Simulation summary

Calculations on CrPb₃O₆ (space group Cmc2₁) with HSE06 yield a theoretical direct band gap of 2.40 eV.
With r2SCAN, we obtain for AlSrGeH (space group P3m1) an enthalpy of formation of -0.61 eV atom⁻¹.
With r2SCAN+rVV10, we obtain for ZrMn₂S₆ (space group P3̄m1) a theoretical density of 3.68 g cm⁻³, an energy relative to competing phases of 59 meV atom⁻¹ and an E_coh of 4.58 eV atom⁻¹.
With r2SCAN, we obtain for Fe₂Mn₃Si₃ (space group P6₃/mcm) a largest atomic magnetic moment of 3.21 μB, a magnetization of 1.55 T, a spin polarization ratio at the Fermi energy (absolute value) of 22 % and a FM stabilisation energy against the most favourable competing order of 18 meV per magnetic atom.
With r2SCAN+U+rVV10, we obtain for NiTeO₃ (space group Pnma) a theoretical density of 6.74 g cm⁻³ and an energy relative to competing phases of 25 meV atom⁻¹.
Calculations on Rh₃BaGe₂ (space group Imma) with r2SCAN, harmonic yield a r2SCAN-calculated lowest optical vibrational frequency at Γ (minus sign for imaginary modes) of 58 cm⁻¹, a maximum Γ-point phonon frequency ω_max (r²SCAN, no non-analytic term correction) of 266 cm⁻¹, a lowest wavenumber of the cell-doubling phonons calculated with r2SCAN (negative if imaginary) of 6 cm⁻¹, a max. imag. phonon freq. (r2SCAN, listed as negative, 0 if none) of 0 cm⁻¹, a r²SCAN maximum phonon frequency ω_max of 274 cm⁻¹ and a phonon DOS centroid (r2SCAN) of 147 cm⁻¹.
Calculations on GaBa₅I₄ (space group I4/m) with r2SCAN+rVV10 yield an enthalpy of formation of -1.41 eV atom⁻¹.
Calculations on the (010) surface of NbPd6Au5 (space group Cmmm) with RPBE yield a CO adsorption energy (RPBE) of -0.70 eV, a COOH adsorption energy (RPBE) of 0.02 eV and a difference in adsorption energies ΔΔE_ads(CO − COOH) at the RPBE level of -0.72 eV.
Calculations on MnLi₂TeO₆ (space group R3) with r2SCAN+U yield a bulk modulus K of 157 GPa.
With NEVPT2, we obtain for GaZn₂CuTe₄ (space group I4̄2m) a Co(II) ⁴T1(F) d–d band energy of 0.793 eV and an energy of the ⁴T_1(⁴P) absorption band of Co²⁺ of 2.32 eV.
With r2SCAN, we obtain for Mn2FeGe3 (space group P3) an average energy of a set of vacancies of 0.40 eV.
With r2SCAN, we obtain for the neutral In vacancy in SnInCuS₄ thiospinel (space group Imma) a ΔM_tot per vacancy of 0.99 μB.
With r2SCAN+rVV10, we obtain for interstitial B in MgHg2Se2S (space group Cmc21) (remark: with one Hg atom pushed out of its site) a ΔV_rel(B_i) of -1.2 Å³.
With r2SCAN+D4, we obtain for Bi₃AsTe₆ (space group Cm) a bulk modulus K of 26 GPa.
With r2SCAN, harmonic, we obtain for Zr₄BN₂ (space group C2/m) a r2SCAN-calculated lowest optical vibrational frequency at Γ (minus sign for imaginary modes) of 143 cm⁻¹, a maximum Γ-point phonon frequency ω_max (r²SCAN, no non-analytic term correction) of 646 cm⁻¹, a lowest wavenumber of the cell-doubling phonons calculated with r2SCAN (negative if imaginary) of 79 cm⁻¹, a max. imag. phonon freq. (r2SCAN, listed as negative, 0 if none) of 0 cm⁻¹, a r²SCAN maximum phonon frequency ω_max of 646 cm⁻¹ and a phonon DOS centroid (r2SCAN) of 319 cm⁻¹.
With r2SCAN+rVV10, we obtain for MnSn2Te4 (space group R-3m) a V/N of 29.9 Å³/atom.
Calculations on NaAg₂₃P₈O₃₂ (space group I4̄) with r2SCANh yield a net spin moment of 0.00 μ_B/atom.
With r2SCAN, we obtain for alpha-Ga(100) a WF of 4.46 eV. As measured, Ga (orthorhombic, Cmce) has a work function of 4.2 eV.
Calculations on the neutral vanadium vacancy in V₂TiO₇ (space group Pa3̄) (V-rich limit) with r2SCAN+U yield an E_form of 10.37 eV.
Calculations on Sn₁₅MnMg₁₆O₄₈ (space group R3) with r2SCANh yield a theoretical band-gap energy of 4.11 eV.
With HSE06, we obtain for Al₅La₉Se₂₁ (space group R3) a net spin moment of 0.00 μ_B/atom.
With r2SCAN, initial state alone, we obtain for BiAlB₂O₆ (space group C2) (element: O) a mean O 1s core-electron binding energy (CEBE) neglecting final-state effects of 526.42 eV and a span of 1s core-level energies over all oxygen sites without final-state effects of 0.78 eV.
Calculations on Mo₁₁Zn₁₂TeO₄₈ (space group C2) with r2SCANh yield a V/N of 10.8 Å³/atom.
With HSE06, we obtain for HfK₄Te₄ (space group P4₂/nmc) a theoretical direct band gap of 3.19 eV and a theoretical energy gap including spin-orbit interaction of 3.10 eV.